r²SCAN run on monoclinic Al₂₇Ir₈Ta (Cm), dopants close together (remark: doubtful) finished: pair interaction energy (negative = attractive) = 0.020 eV
PET-OMat-S (machine-learned potential) run on monoclinic Al₇Mg₄Ge (C2), dopants on mutually distant sites finished: pair interaction energy (negative = attractive) = -0.091 eV
optB86b-vdW run on triclinic BiSc₇Te₂Se₂ (P1), dopants close together (remark: doubtful: it includes the strain energy of another functional's geometry) finished: pair interaction energy (negative = attractive) = -0.852 eV
r²SCAN run on triclinic Al₄PtPd₉ (P1), dopants close together (remark: doubtful: the reference from which the result counts may be unsound) finished: pair interaction energy (negative = attractive) = 0.170 eV
GGA-PBEsol run on rhombohedral W₁₅Pd (R3̄m), dopants close together (remark: doubtful) finished: pair interaction energy (negative = attractive) = -0.607 eV
GGA-PBEsol run on orthorhombic MoCu₇Au₈ (Cmmm), dopants on mutually distant sites (remark: doubtful) finished: pair interaction energy (negative = attractive) = -0.133 eV
CHGNet 0.3.0 (machine-learned potential) run on orthorhombic AgNi₇B₄ (Amm2), dopants on mutually distant sites finished: pair interaction energy (negative = attractive) = -0.189 eV
HSE run on monoclinic Zn₃Au₂Cu₁₆Pt₃ (C2), dopants on mutually distant sites (remark: doubtful: it includes the strain energy of another functional's geometry) finished: pair interaction energy (negative = attractive) = -0.063 eV
r²SCAN run on orthorhombic CdAl₇In₆Mg₂Sr₄ (Amm2), pair in the middle configuration (remark: doubtful) finished: pair interaction energy (negative = attractive) = 0.119 eV
HSE run on PtAu5Zn2 (R3m), middle pair (remark: doubtful: it includes the strain energy of another functional's geometry) finished: pair interaction energy (negative = attractive) = 0.256 eV
LDA run on tetragonal RuFe₄Si₇ (I4/mmm), pair in the middle configuration (remark: doubtful: it includes the strain energy of another functional's geometry) finished: pair interaction energy (negative = attractive) = 1.278 eV
r2SCAN+SOC run on orthorhombic Ta₄Ti₄C₇N (Fdd2), dopants on mutually distant sites (remark: doubtful: it includes the strain energy of another functional's geometry) finished: pair interaction energy (negative = attractive) = 0.080 eV
CHGNet 0.3.0 (machine-learned potential) run on monoclinic SnIn₆P₄As₂Sb (C2), dopants close together (remark: doubtful: the cell, or its vacuum, may be too small for this result) finished: pair interaction energy (negative = attractive) = -0.045 eV
HSEsol run on Sc8Se7N (I4/mmm), far pair (remark: doubtful: it includes the strain energy of another functional's geometry) finished: pair interaction energy (negative = attractive) = 0.643 eV
BEEF-vdW run on monoclinic Ga₆In₆PN₉As₂ (Pm), dopants close together (remark: doubtful: it includes the strain energy of another functional's geometry) finished: pair interaction energy (negative = attractive) = -0.108 eV
r²SCAN run on monoclinic Be₈PO₇ (Cc), pair in the middle configuration (remark: doubtful: the cell, or its vacuum, may be too small for this result) finished: pair interaction energy (negative = attractive) = -1.383 eV
PBEsol+D3 run on monoclinic Ga₇InAsP₇ (Pm), pair in the middle configuration (remark: doubtful: it includes the strain energy of another functional's geometry) finished: pair interaction energy (negative = attractive) = 0.082 eV
PET-MAD-S 1.6 (machine-learned potential) run on triclinic Pd₈ON₁₅ (P1), pair in the middle configuration finished: pair interaction energy (negative = attractive) = 0.015 eV
r2SCAN+SOC run on Y7LuAsP3Te4 (C2/m), far pair (remark: doubtful: it includes the strain energy of another functional's geometry) finished: pair interaction energy (negative = attractive) = 0.023 eV
r2SCAN+D3(BJ)-ATM run on orthorhombic Ga₄Ba₂PSe₇ (C222), dopants close together (remark: doubtful: it includes the strain energy of another functional's geometry) finished: pair interaction energy (negative = attractive) = 0.006 eV
MS1 run on triclinic La₃Sr₃Na₃O₂F₁₆ (P1), dopants on mutually distant sites (remark: doubtful: it includes the strain energy of another functional's geometry) finished: pair interaction energy (negative = attractive) = -0.035 eV
HSE run on triclinic Y₂₁Se₁₂Cl₂ (P1̄), pair in the middle configuration (remark: doubtful: it includes the strain energy of another functional's geometry) finished: pair interaction energy (negative = attractive) = 0.107 eV
LDA run on V9Zn2Si16 (C2), middle pair (remark: doubtful: it includes the strain energy of another functional's geometry) finished: pair interaction energy (negative = attractive) = 0.201 eV
PET-OMat-S (machine-learned potential) run on monoclinic Al₈IrCu₇O₁₆ (C2/m), dopants close together finished: pair interaction energy (negative = attractive) = -1.016 eV